DFT results

Compound & Symmetry & System & Theory & Density of states within about 0.4 eV of the Fermi level [states/eV per atom] \\
\hline
NbVGe2Sb2 & P4mm & - & DFT-HSE06 & 0.167 \\
Ca2Pd3Ag & P6_3/mmc & neutral vacant Ag site (Va_Ag), 36-atom cell & DFT-HSE06 & 0.291 \\